Computed values

With LC-ωPBE-D3(BJ)/SMD//B3LYP-D4, we obtain for the aqueous cleavage of the Si-O bond of Si(OSiH3)F2-OSiH3 (a cluster model of SiO2) by water (3 further explicit waters, in pure water, associative path) (remark: this method missed its lab check; the change with temperature is unreliable) a log10 of the per-bond transition state theory rate in s⁻¹ at 80 °C in pure H2O of 4.4 and a log10 of the per-bond transition state theory rate in s⁻¹ at 160 °C in pure H2O of 4.4.